Within r²SCAN+DMFT at 600 K with a fixed double counting, PtCo5 (space group Cmmm, no. 65) (double counting: fixed, bands: r2scan, kelvin: 600) is found to have a sensitivity of the electrical resistivity to a factor-of-ten decrease in the assumed scattering rate of 44 % and a κe(600 K) from paramagnetic DMFT of 53.3 W/m·K. Within r²SCAN+rVV10, Sr4Sb2Se (space group I-42d) is found to have a heat of formation of -1.6 eV/atom. RhAlO3 (space group P6_3/mmc, no. 194) was studied in r²SCAN, where its density ρ equals 6.04 g/cm^3, its formation energy ΔEcp relative to the most competing phases equals -18 meV per atom and its cohesion energy equals 5.63 eV/atom. The (01-11) surface of Ti2Be17 (space group R-3m) was studied in r²SCAN, where its specific surface energy equals 2.7 J m⁻².